First-principles data

cubic Mg1 O1 (Fm3̄m, cubic)
functional: rev-vdW-DF2
unit-cell parameter a: 4.231 angstrom
observed: a = 4.203 Å (face-centred cubic)

filled skutterudite CeFe4P12 (Im-3)
functional: HSEsol
elastic constant C33: 397 GPa
elastic constant C44: 147 GPa
elastic constant C66: 147 GPa